At the TPSS level, Sr<sub>5</sub>SbP<sub>2</sub>O<sub>12</sub> [P2/m, No. 10] (remark: doubtful: it includes the strain energy of another functional's geometry) shows an energy of mixing from Sr5Sb3O12 and Sr5P3O12 in the P-1 structure of -56.92 meV/atom.